Task: estimate the SOGGA result for Rh2Co2Hg2AlGa (P-4m2, tetragonal) (remark: doubtful: it includes the strain energy of another functional's geometry).
Answer: formation energy referenced to the F-43m phases of RhCoHgAl and RhCoHgGa -1.303 meV/atom